Computed values

1. ReVS2Se2 in P-6m2, no. 187: DFT (LDA) near-Fermi-level density of states (DOS, window half-width ≈ 0.2 eV) 0.934 states/eV per atom, maximum site-projected spin moment 0.000 μB
2. Co3CuAl4 in P4/mmm, +2.4% uniaxial strain along [100]: revTPSS near-Fermi-level density of states (DOS, window half-width ≈ 0.2 eV) 0.430 states/eV per atom
3. Ni2In-type MnNiSi, at 3 gigapascals: DFT-r2SCAN near-Fermi-level density of states (DOS, window half-width ≈ 0.2 eV) 0.635 states/eV per atom, spin polarisation near the Fermi level -53.77 %, maximum site-projected spin moment 3.450 μB
4. Hf6CO2 in P-31m, no. 162: DFT-PBEsol near-Fermi-level density of states (DOS, window half-width ≈ 0.2 eV) 0.790 states/eV per atom, modulus of rigidity (Hill average) 83.79 GPa, aggregate Young's modulus Y (VRH) 217.9 GPa, stiffness matrix element C11 302.7 GPa, stiffness matrix element C12 122.6 GPa, stiffness matrix element C13 118.1 GPa
5. CoCu7 in P-6m2, no. 187, in the unit cell of Cu7Ag: OFR2 near-Fermi-level density of states (DOS, window half-width ≈ 0.2 eV) 0.489 states/eV per atom, spin polarisation near the Fermi level -27.63 %, maximum site-projected spin moment 1.571 μB
6. Zr6CAs in R-3: DFT-r2SCAN near-Fermi-level density of states (DOS, window half-width ≈ 0.2 eV) 0.514 states/eV per atom, modulus of rigidity (Hill average) 37.39 GPa, aggregate Young's modulus Y (VRH) 100.7 GPa, stiffness matrix element C11 169.8 GPa, stiffness matrix element C12 77.60 GPa, stiffness matrix element C13 73.90 GPa
7. Hg2ZnTe3 in Immm, no. 71, in the unit cell of Cd2ZnTe3: DFT-r2SCAN near-Fermi-level density of states (DOS, window half-width ≈ 0.2 eV) 0.527 states/eV per atom
8. K2N2Cl in C2/m, no. 12, [100] axis strained uniaxially by +0.75%: DFT-PBEsol near-Fermi-level density of states (DOS, window half-width ≈ 0.2 eV) 0.536 states/eV per atom, ΔE vs. the undeformed cell 0.074 meV atom⁻¹, uniaxial stress (tension positive) 0.147 GPa